First-principles data

fluorinated wurtzite ZnO(10-10), with 11.9 F per nm², F atom (in ClF; bonded to Cl) of reacted ClF3 (split into ClF2 (on O and Zn) and F (on Zn)), coverage 0.75 per nm² by PBEsol ΔSCF on r2SCAN+rVV10 geometries (remark: not checked against measurements; the surface is metastable, as it has a lower form; other products may be lower; less sure, as electrons probably drifted into a level that the hole pulls down) -> core-level F 1s binding-energy shift relative to F bonded to Cl in gaseous ClF₃, a mean over 3 such atoms -0.69 eV
dissociation of BH₂N(C(CH₃)(NCH₃))(CH₃)* into Me-amd* and BH₂* on Rh(111), Me-amd: N,N'-dimethylacetamidinate by harmonic transition-state theory on RPBE//rev-vdW-DF2 (remark: a lower, chelated state may have been missed) -> log10 of the forward rate constant in s⁻¹ at 200 °C 5.4, log10 of the forward rate constant in s⁻¹ at 300 °C 6.8, log10 of the forward rate constant in s⁻¹ at 400 °C 7.9
Ge(110), with one H on each top Ge atom, etch step (*Ge)(*GeH)2Ge(NH2) + H2O(g) → (*Ge)(*GeH)Ge(NH2)(OH) + *GeH2 (H2O breaking the Ge-Ge chain bond), 1.36 nm² cell by RPBE//r2SCAN+rVV10 (remark: not checked against measurements) -> pre-reaction adsorption energy (negative = favorable) -0.12 eV, energy change on forming the product from the separated reactants 1.67 eV
P21/c monoclinic phase of HfO₂ with Sr dopants on 3.12% of cation sites and W co-dopants on 3.12%, stress-free, Hf₃₀SrWO₆₄ SQS supercell, one configuration by HSE06 on r2SCAN+rVV10 geometries (remark: not checked against measurements) -> ΔE vs. Pca2_1 -57.1 meV per formula unit